Within vdW-DF3-opt1, TlGaSTe (space group P3m1) is found to have a density of states within about 0.2 eV of the Fermi energy of 0.141 states/eV per atom.
Within DFT (PBEsol), Y3Ni2MnAl3 (space group P-62m) (-2.25% biaxial strain in the (0001) plane) is found to have a density of states within about 0.2 eV of the Fermi energy of 0.719 states/eV per atom, a spin polarization near the Fermi level of 7.65 %, a highest spin magnetic moment among all atomic sites of 2.595 μB, an energy difference ΔE with respect to the unstrained lattice of 5.302 meV atom⁻¹ and a mean in-plane normal stress in the tension-positive convention of -1.880 GPa.
HfTi4MoSi4 (space group P4/m) (-1.2% uniaxial strain along [110]) was studied in OFR2, where its density of states within about 0.2 eV of the Fermi energy equals 0.477 states/eV per atom.
V$_{2}$CrIr$_{2}$CuGa$_{2}$ (space group P-4m2) (lattice parameters set to Ti$_{2}$CrIr$_{2}$CuGa$_{2}$ values) was studied in DFT (r2SCAN), where its density of states within about 0.2 eV of the Fermi energy equals 0.412 states/eV per atom.
Sr3NiN2O (space group P4/mmm) was studied in SOGGA (remark: not the ground state), where its density of states within about 0.2 eV of the Fermi energy equals 0.245 states/eV per atom, its spin polarization near the Fermi level equals -8.56 % and its highest spin magnetic moment among all atomic sites equals 0.901 μB.
Within BLYP, Ca$_{2}$Cd$_{3}$Cu$_{2}$ (space group C2/m) is found to have a density of states within about 0.2 eV of the Fermi energy of 0.455 states/eV per atom.
Fe$_{5}$Ga (space group P4/mmm) was studied in AM05, where its density of states within about 0.2 eV of the Fermi energy equals 0.807 states/eV per atom, its spin polarization near the Fermi level equals -44.07 % and its highest spin magnetic moment among all atomic sites equals 2.518 μB.
Within WC, In2Se (space group C2/m) (+2.4% biaxial strain in the (100) plane) is found to have a density of states within about 0.2 eV of the Fermi energy of 0.144 states/eV per atom.
Within DFT (r2SCAN), Ti5Ir3 (space group Im-3m) is found to have a density of states within about 0.2 eV of the Fermi energy of 0.922 states/eV per atom, a shear modulus (VRH average) of 59.43 GPa, a Young's modulus (Voigt–Reuss–Hill average) of 162.9 GPa, a second-order elastic constant C$_{11}$ of 259.4 GPa, a second-order elastic constant C$_{12}$ of 185.1 GPa and a second-order elastic constant C$_{44}$ of 81.42 GPa.
TiPt3Zn2 (space group P4/mmm) was studied in DFT (r2SCAN), where its density of states within about 0.2 eV of the Fermi energy equals 0.573 states/eV per atom.
Within DFT (r2SCAN), CoRh$_{2}$Pd$_{2}$ (space group I4/mmm) (lattice parameters set to CoPt$_{2}$Pd$_{2}$ values) is found to have a density of states within about 0.2 eV of the Fermi energy of 0.997 states/eV per atom, a spin polarization near the Fermi level of -49.48 % and a highest spin magnetic moment among all atomic sites of 2.234 μB.
Ag$_{3}$Ir$_{2}$Co$_{5}$ (space group P3m1) was studied in vdW-DF-cx, where its density of states within about 0.2 eV of the Fermi energy equals 0.999 states/eV per atom, its spin polarization near the Fermi level equals -19.10 % and its highest spin magnetic moment among all atomic sites equals 1.661 μB.
Within DFT (PBEsol), CoFe (space group C2/m) (-1.5% biaxial strain in the (001) plane) is found to have a density of states within about 0.2 eV of the Fermi energy of 1.721 states/eV per atom, an avg. Fermi velocity v$_{F}$ of 2.294 10⁵ m/s, a highest spin magnetic moment among all atomic sites of 0.000 μB, an energy difference ΔE with respect to the unstrained lattice of 6.589 meV atom⁻¹ and a mean in-plane normal stress in the tension-positive convention of -7.515 GPa. Measurements on unstrained CoFe (ordered CsCl type, Pm-3m) find an ordered moment of 3.05 μB (for Fe, approximate).
Ga$_{2}$NAs (space group R3m) (+1.6% equibiaxial strain in (0001)) was studied in rSCAN, where its density of states within about 0.2 eV of the Fermi energy equals 0.106 states/eV per atom.
Within DFT (r2SCAN), ZrNbO$_{4}$ (space group I-4m2) is found to have a density of states within about 0.2 eV of the Fermi energy of 0.773 states/eV per atom.
Sc$_{2}$RuPd (space group Fm-3m) (lattice parameters set to Sc$_{2}$RuNi values) was studied in DFT (PBEsol), where its density of states within about 0.2 eV of the Fermi energy equals 0.354 states/eV per atom and its avg. Fermi velocity v$_{F}$ equals 5.140 10⁵ m/s.
Zr3NbTi2Ge4 (space group Amm2) (+0.8% biaxial strain in the (100) plane) was studied in PBEsol+SOC, where its density of states within about 0.2 eV of the Fermi energy equals 0.844 states/eV per atom.
Within LDA (VWN), WCo$_{4}$Ga$_{3}$ (space group P4/mmm) is found to have a density of states within about 0.2 eV of the Fermi energy of 0.611 states/eV per atom.
Within DFT-LDA, HfZrIr2Co2Pb2 (space group P-4m2) is found to have a density of states within about 0.2 eV of the Fermi energy of 0.681 states/eV per atom, a spin polarization near the Fermi level of 34.42 % and a highest spin magnetic moment among all atomic sites of 0.702 μB.
Within DFT (r2SCAN), Ni$_{3}$In (space group P6$_{3}$/mmc) (under 12 GPa) is found to have a density of states within about 0.2 eV of the Fermi energy of 0.815 states/eV per atom, a spin polarization near the Fermi level of -63.62 % and a highest spin magnetic moment among all atomic sites of 0.307 μB.
Within rMS-RPBEl, PtTa$_{2}$Te$_{6}$ (space group P-1) is found to have a density of states within about 0.2 eV of the Fermi energy of 0.445 states/eV per atom.
NbNi$_{7}$ (space group Fm-3m) was studied in DFT (PBEsol) (remark: doubtful), where its density of states within about 0.2 eV of the Fermi energy equals 1.170 states/eV per atom, its spin polarization near the Fermi level equals -38.30 % and its highest spin magnetic moment among all atomic sites equals 0.626 μB.
Within DFT (PBEsol), SrCoCuGa$_{2}$ (space group P4/mmm) is found to have a density of states within about 0.2 eV of the Fermi energy of 0.432 states/eV per atom.
Within r2SCAN+rVV10+SOC, La$_{2}$AgAuGa$_{4}$ (space group Amm2) is found to have a density of states within about 0.2 eV of the Fermi energy of 0.338 states/eV per atom.